r²SCAN predicts that monoclinic Ca2PdSi2 (No. 12) has a permittivity at 633 nm (ε1) of 4.8 and a permittivity at 633 nm (ε2) of 11.

r²SCAN predicts that cubic TiMoCrMn (No. 216) has a permittivity at 633 nm (ε1) of 13 and a permittivity at 633 nm (ε2) of 37.

r2SCAN+rVV10 gives rhombohedral LaCo (No. 166) a permittivity at 633 nm (ε1) of 5.1 and a permittivity at 633 nm (ε2) of 22.

r²SCAN predicts that NaCl-type SnAs has a permittivity at 633 nm (ε1) of -21 and a permittivity at 633 nm (ε2) of 57.

r2SCAN+rVV10 gives SnS (P63mc) a permittivity at 633 nm (ε1) of 14 and a permittivity at 633 nm (ε2) of 1.7.

r²SCAN gives tetragonal Pd5GaSb (No. 123) a permittivity at 633 nm (ε1) of -16 and a permittivity at 633 nm (ε2) of 28.

r2SCAN+rVV10 gives rhombohedral Y8GeAs3Te3 (No. 166) a permittivity at 633 nm (ε1) of 5.5 and a permittivity at 633 nm (ε2) of 6.3.

r²SCAN gives orthorhombic WPdPt (No. 44) a permittivity at 633 nm (ε1) of 8.0 and a permittivity at 633 nm (ε2) of 28.

r2SCAN+rVV10 gives LiAgBr3 (Cc) a permittivity at 633 nm (ε1) of 0.45 and a permittivity at 633 nm (ε2) of 3.4.

r²SCAN predicts that tetragonal Gd2RuOsP2O2 (No. 115) has a permittivity at 633 nm (ε1) of 15 and a permittivity at 633 nm (ε2) of 14.

r²SCAN gives orthorhombic Ti3MoIr2 (No. 65) a permittivity at 633 nm (ε1) of 6.3 and a permittivity at 633 nm (ε2) of 41.

r²SCAN predicts that orthorhombic RuN2 (No. 58) has a permittivity at 633 nm (ε1) of -2.2 and a permittivity at 633 nm (ε2) of 28.

r²SCAN gives MnAl2 (Pnma) a permittivity at 633 nm (ε1) of 3.9 and a permittivity at 633 nm (ε2) of 25.

r²SCAN gives rhombohedral SrCaLa2In4 (No. 166) a permittivity at 633 nm (ε1) of -7.6 and a permittivity at 633 nm (ε2) of 29.

r²SCAN gives tetragonal CaNiIn6 (No. 123) a permittivity at 633 nm (ε1) of -2.1 and a permittivity at 633 nm (ε2) of 34.

r²SCAN gives monoclinic Mg3Pd2Au2 (No. 12) a permittivity at 633 nm (ε1) of -11 and a permittivity at 633 nm (ε2) of 10.

r²SCAN gives BaPd6Sb4 (P-6m2) a permittivity at 633 nm (ε1) of -5.3 and a permittivity at 633 nm (ε2) of 11.

r²SCAN predicts that YbFe2P2 (I4/mmm) has a permittivity at 633 nm (ε1) of 3.0 and a permittivity at 633 nm (ε2) of 16.

r²SCAN predicts that hexagonal Sc4InSnN2 (No. 187) has a permittivity at 633 nm (ε1) of -2.5 and a permittivity at 633 nm (ε2) of 13.

r²SCAN predicts that Hf2TiAgN (P4/mmm) has a permittivity at 633 nm (ε1) of 4.0 and a permittivity at 633 nm (ε2) of 19.

r²SCAN predicts that hexagonal AcIrZn (No. 194) has a permittivity at 633 nm (ε1) of 2.2 and a permittivity at 633 nm (ε2) of 27.

r²SCAN gives monoclinic YPd8In2 (No. 12) a permittivity at 633 nm (ε1) of -4.7 and a permittivity at 633 nm (ε2) of 18.

r2SCAN+rVV10 gives trigonal TiTeSe (No. 156) a permittivity at 633 nm (ε1) of 3.9 and a permittivity at 633 nm (ε2) of 8.0.

r²SCAN gives cubic Tb4RhCd (No. 216) a permittivity at 633 nm (ε1) of 2.1 and a permittivity at 633 nm (ε2) of 19.